| Compound | Symmetry | Functional | Effective mass of electrons [m0] |
|---|---|---|---|
| monoclinic strontium nickel fluoride (Sr₂NiF₈) | No. 12 | r2SCAN+U | 7.50 |
| K2PbCoO4 | I-4 | r2SCAN+U | 0.36 |
| monoclinic sodium uranium tin selenide (Na₃USn₂Se₆) | No. 12 | r2SCAN+rVV10 | 12.00 |
| tetragonal Pt(NH₃)₄Cl₂ | No. 139 | r2SCAN+rVV10 | 0.60 |
| orthorhombic sodium protactinium oxide (Na₃PaO₄) | No. 65 | r²SCAN | 8.50 |
| orthorhombic Y₃AsS₆ | No. 36 | r²SCAN | 1.80 |
| monoclinic potassium sodium vanadium oxide (KNaVO₃) | No. 15 | r2SCAN+U | 6.80 |
| YBO2Te | Cmc21 | r²SCAN | 1.10 |
| tetragonal zinc aluminum selenide (ZnAl₂Se₄) | No. 121 | r²SCAN | 0.22 |
| NaSb3O4Br2 | Amm2 | r²SCAN | 0.60 |
| triclinic C₁₁H₁₂Cl₂N₆O | No. 2 | r2SCAN+rVV10 | 4.00 |
| monoclinic rubidium thallium bromide (RbTl₅Br₆) | No. 12 | r2SCAN+rVV10 | 0.43 |